[HSE03] rock-salt AlAs (space group Fm-3m): theoretical energy gap = 0.0 eV [lab value: AlAs (zincblende, F-43m): band gap 2.23 eV (0 K)]
[RPA@r2SCAN] MoCu2 (space group P6/mmm, No. 191): heat of formation = 0.3 eV atom⁻¹